When Ni₂Pd₄Cu₃In₃ (P3m1) (at 9 GPa) is calculated with SCAN (remark: doubtful: the average over energy may be far from the value at the Fermi level itself, and can even change the other way), the electronic density of states near the Fermi level (within about 0.4 eV) is 0.484 states/eV per atom. When Ta₂NbWSe₈ (Pmm2) (+4.5% biaxial strain in the (010) plane) is calculated with LDA, the electronic density of states near the Fermi level (within about 0.4 eV) is 0.628 states/eV per atom. We ran PBEsol on ZrCr₆Ge₆ (P6/mmm) and found that its electronic density of states near the Fermi level (within about 0.4 eV) is 0.844 states/eV per atom. When Ba2FeCu3Ga10 (Cm) (at 7.5 GPa) is calculated with r2SCAN, the electronic density of states near the Fermi level (within about 0.4 eV) is 0.336 states/eV per atom. When Ti₃V₃MoFe (R-3) is calculated with PBEsol, the electronic density of states near the Fermi level (within about 0.4 eV) is 1.248 states/eV per atom. When IrPtCo₆Si₄ (Pm) (-1% biaxial strain in the (001) plane) is calculated with PBEsol, the electronic density of states near the Fermi level (within about 0.4 eV) is 0.837 states/eV per atom, the spin polarization near the Fermi level is -10.30 %, the maximum atom-resolved spin moment is 0.587 μ_B, the strain energy Es is 2.279 meV/atom and the mean biaxial stress (tension positive) is -3.288 GPa. We ran r2SCAN on TaCo6Ti5 (Cmmm) (at 5 GPa) and found that its electronic density of states near the Fermi level (within about 0.4 eV) is 0.646 states/eV per atom, its spin polarization near the Fermi level is 68.11 % and its maximum atom-resolved spin moment is 1.313 μ_B. We ran vdW-DF on C₃Te₂ (Cmce) (at 4 GPa) and found that its electronic density of states near the Fermi level (within about 0.4 eV) is 0.421 states/eV per atom.